DFT results

According to LDA, MgPt2Ni (Cmmm) (+4.5% shear strain between [010] and [100]) has a net magnetic moment of 0.00 μB per atom.

At the AM05 level, Cs₂MoBr₆ (Fm3̄m, No. 225) shows a net magnetic moment of 0.22 μB per atom.

According to HSE06, Co₂AlSi (Fm3̄m, No. 225) ((110) biaxial strain, ε∥ = +1.6%, ε⊥ = 0) has a net magnetic moment of 0.37 μB per atom.

At the PBEsol+U level, BaVF₆ (R3̄m, No. 166) shows a net magnetic moment of 0.12 μB per atom.

At the PBEsol+SOC level, Ni₅Li (P4/mmm, No. 123) shows a net magnetic moment of 0.45 μB per atom.

According to LDA+SOC, Sr3FeCu2O6 (C2/m) (on the lattice of Ca3FeCu2O6) has a net magnetic moment of 0.28 μB per atom.

At the HSE12s level, MnSnAl (P4₂/mmc, No. 131) shows a net magnetic moment of 1.33 μB per atom.

According to PBEsol, LuCoPO (P4/nmm, No. 129) (-1.5% equibiaxial strain in (001)) has a net magnetic moment of 0.09 μB per atom.

At the HSE06 level, Co₂Mn₃O₈ (P6₃mc, No. 186) (remark: not the ground state; doubtful: the cells may be in different spin or electronic states, so their differences needn't come from the stated change) shows a net magnetic moment of 0.85 μB per atom.

At the PBEsol+SOC level, FeAgNi (I4mm, No. 107) (lattice fixed to that of FeRhNi) shows a net magnetic moment of 1.04 μB per atom.

According to r2SCAN, MnSnN₂ (I4̄2d, No. 122) (remark: not the ground state) has a net magnetic moment of 1.25 μB per atom.

According to r2SCAN, TmZn₂ (Imma, No. 74) has a net magnetic moment of 0.56 μB per atom.

According to HSE12s, Mn₃HgTe₄ (P1, No. 1) ([010] axis strained uniaxially by -1.5%) has a net magnetic moment of 0.00 μB per atom.

At the r2SCAN level, GdYIr₃Ga (R3m, No. 160) (pressurized to 8 GPa) shows a net magnetic moment of 1.19 μB per atom.

According to r2SCAN, Ni₅Pb (R32, No. 155) (lattice fixed to that of Pd₅Pb) has a net magnetic moment of 0.53 μB per atom.

According to PBEsol, LaFe₂Si (C2/m, No. 12) (remark: doubtful: it relaxed to a cell whose proportions differ from the given one's by over 8%) has a net magnetic moment of 0.60 μB per atom.

At the PBEsol level, VZr2S3Se3 (P3m1) shows a net magnetic moment of 0.12 μB per atom.

At the HSEsol level, FeGe2 (I4/mcm) (+0.8% biaxial strain in the (110) plane) shows a net magnetic moment of 0.69 μB per atom.

At the PBEsol level, ReFeB₂ (Amm2, No. 38) (lattice fixed to that of MnFeB₂) shows a net magnetic moment of 0.25 μB per atom.

According to LDA, MgMnSi (P4/nmm, No. 129) (remark: not the ground state) has a net magnetic moment of 0.56 μB per atom.

At the HISS level, SrIrF₆ (R3̄, No. 148) shows a net magnetic moment of 0.12 μB per atom.

According to RS-DDH, CsOsF₆ (R3̄m, No. 166) has a net magnetic moment of 0.38 μB per atom.

According to rMS-RPBEl, TiTaMnNi (F-43m) (on the lattice of TiTaMnIr) has a net magnetic moment of 0.25 μB per atom.

Measurements on unstrained SrRuO3 (GdFeO3-type orthorhombic perovskite, Pnma) find a saturation moment per atom of 0.32 μB (approximate). According to r2SCAN+SOC, SrRuO3 (I4/mcm) (+2% uniaxial strain along [001], other dimensions held) has a net magnetic moment of 0.41 μB per atom.